First-principles data

HSE06 gives monoclinic In3GaS4Te2 (Cm, monoclinic) (remark: doubtful: it includes the strain energy of another functional's geometry) an energy relative to the composition-weighted average of Ga2S2Te and In2S2Te in their I41md forms of -0.263 meV per atom.

optPBE-vdW predicts that monoclinic InGa3S4Te2 (Cm, monoclinic) has an energy relative to the composition-weighted average of Ga2S2Te and In2S2Te in their I41md forms of 0.928 meV per atom.